When FePd₄ (No. 87) is calculated with r2SCAN+DMFT at 600 K with a fixed double counting, the visible light transmittance of a 10 nm metal film (DMFT) is 26 %, the paramagnetic gap from the DMFT optics calculation is 0.0 eV, the optical spectral weight ratio SW_DMFT/SW_band (0.5 eV cutoff) is 59 %, the DMFT-calculated linear absorption coefficient for 5000 nm light is 33.8 per μm, the reflectance at a wavelength of 5000 nm from dynamical mean-field theory is 86 % and the α_sol (flat surface, DMFT) is 30 %. When AsGeLiMgMn₂ (No. 99) is calculated with r2SCAN+DMFT at 600 K with no U on the anions and a fixed double counting, the visible light transmittance of a 10 nm metal film (DMFT) is 36 %, the paramagnetic gap from the DMFT optics calculation is 0.0 eV, the optical spectral weight ratio SW_DMFT/SW_band (0.5 eV cutoff) is 76 %, the DMFT-calculated linear absorption coefficient for 5000 nm light is 15.0 per μm, the reflectance at a wavelength of 5000 nm from dynamical mean-field theory is 70 % and the α_sol (flat surface, DMFT) is 54 %.